DFT results

* LiCa2Si3 [Pnnm], r2SCAN structure, axes c < a < b: HSE06 + Boltzmann transport with a constant mean free path (remark: the same calculation in r2SCAN missed its lab check; so anisotropic that a polycrystal's value can lie far from the mean; numerically unsure, as it hardly conducts in one direction) initial slope dρ_H/dB of the ordinary Hall resistivity for B ∥ a at 295 K (negative if electron-like) 1.07 ×10⁻¹⁰ m³/C, ordinary Hall coefficient for B ∥ b and ω$_{cτ}$ ≪ 1 at 295 K (R$_{H}$ < 0 for electrons) 13.3 ×10⁻¹⁰ m³/C, low-field ordinary R$_{H}$ (295 K, H ∥ c) 16.8 ×10⁻¹⁰ m³/C, directionally averaged low-field Hall coefficient R$_{0}$ at T = 295 K 10.4 ×10⁻¹⁰ m³/C
* Ga$_{2}$O$_{3}$ (amorphous), O atom (neighbours Ga at 1.85 Å (which has 5 O), Ga at 1.85 Å (5 O), Ga at 1.96 Å (5 O)), defect-free, quenched sample 2, 1 eV broadening, energy scale calibrated to ZnO's measured peak: LAK with a full core hole on r2SCAN geometries (remark: such values missed their lab check; a learned potential made the glass) oxygen K-edge photoabsorption onset (defined by σ reaching 0.25 Mb) 532.72 eV, centroid energy of the O K-edge absorption spectrum between 528 and 548 eV 539.22 eV, O K-edge XAS peak position (1st of 3 peaks) 534.5 eV, energy of the 2nd of 3 peaks in the O K-edge XANES 539.2 eV, position of the 3rd of 3 oxygen K-edge X-ray absorption peaks 547.1 eV